Simulation summary

Cs₂WOCl₅ in I4mm, tetragonal | r2SCAN+U+rVV10 | total magnetic moment per atom 0.00 μ_B/atom
Rb₂KTiCl₆ (rubidium potassium titanium chloride) in Immm, orthorhombic | r2SCAN+U+rVV10 | total magnetic moment per atom 0.10 μ_B/atom
Cu₂TaS₄ (copper tantalum sulfide) in P-42m, tetragonal | r2SCAN+rVV10 | total magnetic moment per atom 0.13 μ_B/atom
Na2CeCo3F12 in R-3m | r2SCAN+U | total magnetic moment per atom 0.17 μ_B/atom
MnP₄O₁₁ in P-1, triclinic | r2SCAN+U | total magnetic moment per atom 0.00 μ_B/atom
KMn₅Se₈ (potassium manganese selenide) in C2/m, monoclinic | r2SCAN meta-GGA | total magnetic moment per atom 1.43 μ_B/atom
BaLuCuFeO₅ in P4mm, tetragonal | r2SCAN+U | total magnetic moment per atom 0.00 μ_B/atom
AgPd(SO₄)₂ in C2/m, monoclinic | r2SCAN meta-GGA | total magnetic moment per atom 0.00 μ_B/atom
Ba₃ZnRuIrO₉ in P-3m1, trigonal | r2SCAN meta-GGA | total magnetic moment per atom 0.00 μ_B/atom
SrGd₂PdO₅ (strontium gadolinium palladium oxide) in P4/mbm, tetragonal | r2SCAN meta-GGA | total magnetic moment per atom 0.00 μ_B/atom
Ce-Pt-In compound CePtIn₄ in Cmcm, orthorhombic | r2SCAN meta-GGA | total magnetic moment per atom 0.00 μ_B/atom
W-Fe-Al compound WFe₄Al₃ in P4/mmm, tetragonal | r2SCAN meta-GGA | total magnetic moment per atom 0.00 μ_B/atom